DFT results

La6PtZn5 (Cmmm), (100) surface, 7.8 Å film by DFT (PBEsol) -> work function 3.16 eV
LaY5Al4 (110) surface (P4/mmm, No. 123), 5.0 Å thick film by r2SCAN meta-GGA -> mean distance to the nearest neighbour 3.075 Å, distance between the film's outermost nuclei 3.380 Å, shortest distance between two atoms 3.023 Å
Hf2TaMoSi2 (Pmn21), (100) surface, 5.3 Å film by r2SCAN meta-GGA -> mean distance to the nearest neighbour 2.605 Å, distance between the film's outermost nuclei 3.853 Å, shortest distance between two atoms 2.516 Å
Sr2CoCuP2 (11-20) surface (P-6m2, No. 187), 7.8 Å thick film by DFT (PBEsol) -> density of states within about 0.2 eV of the Fermi level 0.381 states/eV per atom, largest spin moment on one atom 0.000 μB, spin polarisation near the Fermi level -37.00 %
GdBiO3 (Cm, No. 8), neutral Gd vacancy defect (VGd), cell size N_atoms = 30 by DFT (PBEsol) -> net spin moment of the cell 34 μB, largest spin moment on one atom 6.840 μB
ScTiCu4GaAl (P4/mmm, No. 123), Ge atom occupying an Al lattice site (GeAl), 1/4 substitution by DFT (PBEsol) -> substitution energy 0.51 eV
LaScNi2Si2 (11-20) surface (P-3m1, No. 164), 8.2 Å thick film by HISS -> calculated band gap 0.00 eV
Cs2SeTeS (Cc, No. 9) by DFT-LDA -> calculated band gap 0.62 eV
Ca3Zn8In3 (C2/m, No. 12), Ga atom occupying an In lattice site (GaIn) (8-fold site), 1/6 substitution by r2SCAN+D3(BJ) -> substitution energy 0.00 eV
Ba6SbAsCl2Br4 (I4/mmm) by PET-MAD-S 1.6 (machine-learned potential) -> volume 41.9 Å³/atom
ordered Hf0.5Zr0.5SSe (C2/m, No. 12), two-dimensional (2D) nanosheet, 1-layer-thick film by r2SCAN+rVV10 -> calculated band gap 1.09 eV
B5N3P2 (Imm2, No. 44), Si atom occupying a B lattice site (SiB) (next to 4 N), 1/35 substitution by optB86b-vdW (remark: doubtful: it includes the strain energy of another functional's geometry) -> substitution energy 1.63 eV
NbMoHf2O8 (C222, No. 21) by LAK -> net moment 0.25 μB/atom
GeS (Amm2), neutral Ge vacancy (4-fold site), 24-atom cell by DFT-LDA -> density of states within about 0.4 eV of the Fermi level 0.297 states/eV per atom
Zr2Ti2CrN5 (R3m, No. 160), neutral Zr vacancy defect (VZr) (site 1 of 2), cell size N_atoms = 40 by r2SCAN+rVV10 -> density of states within about 0.4 eV of the Fermi level 0.304 states/eV per atom, spin polarisation near the Fermi level -8.08 %, net spin moment of the cell 9.172 μB, largest spin moment on one atom 2.418 μB
Rh5Sn3 (Cmmm, No. 65), Ga atom occupying a Sn lattice site (GaSn) (8-fold site), 1/12 substitution by r2SCAN+SOC -> density of states within about 0.4 eV of the Fermi level 0.544 states/eV per atom
Mg3Sc3Pd2Au, (10-10)-oriented slab, approximately 12 Å thick, indexed in the ordered unit cell, with In on the outermost Mg sites by DFT (PBEsol) -> mean distance to the nearest neighbour 2.704 Å, height between the outermost atoms 10.82 Å, distance from a replaced site to the nearest atom of the rest of the film 2.728 Å
CoPtSi (P4/nmm, No. 129) by DFT (PBEsol) -> volume 12.5 Å³/atom
CoNiPt2Se8 (P1) by r2SCAN meta-GGA (remark: doubtful: it includes the strain energy of another functional's geometry) -> energy of formation -0.38 eV/atom
Pt3Cu, (110)-oriented slab, ~10 Å thick ({100} of the parent cubic lattice), outermost Pt replaced by Ti by DFT (PBEsol) -> net moment 0.35 μB/atom
ordered Cd0.5Hg0.5Te (P3m1, No. 156) by HSE06 hybrid DFT -> calculated widest gap near the Fermi level 0.554 eV, calculated gap between filled and empty levels 0.554 eV
Cs4Ac3YTe8 (C2/m) by DFT (PBEsol) -> energy of formation -1.44 eV/atom
LuSbI6 (C2, No. 5), Br atom occupying an I lattice site (BrI) (site 3 of 3), 1/24 substitution by rVV10 -> substitution energy -0.35 eV
dicalcium manganate (Pbam, No. 55) by HSE06 hybrid DFT -> calculated band gap 2.85 eV